{"compound": "H2Mn3NaO12P3", "space_group": "C2/c, no. 15", "method": "r2SCAN+U", "elastic constant (C44) [GPa]": 34.6, "elastic constant (C55) [GPa]": 47.3, "elastic constant (C66) [GPa]": 39.3, "elastic constant (C15) [GPa]": 1.6, "elastic constant (C25) [GPa]": 2.5, "elastic constant (C35) [GPa]": -9.2}